Calculated properties

monoclinic β-Ga₂O₃ (C2/m) with 2.5% of the Ga atoms replaced by Ti (9.5×10²⁰ cm⁻³), ordered neutral dopants, site CN = 6 (O neighbors), undoped-host lattice (r2SCAN), w/o SOC
functional: TASK on r2SCAN geometries
remark: not checked against measurements
mean energy of the second-lowest majority-spin Ti d level in the conduction band (above the valence band edge): 7.02 eV
bottom of the second-lowest majority-spin Ti d level in the conduction band (above the valence band edge): 6.64 eV
top of the second-lowest majority-spin Ti d level in the conduction band (above the valence band edge): 7.37 eV
filling of the second-lowest majority-spin Ti d level in the conduction band: 0.0 %
share on Ti of the second-lowest majority-spin Ti d level in the conduction band: 42 %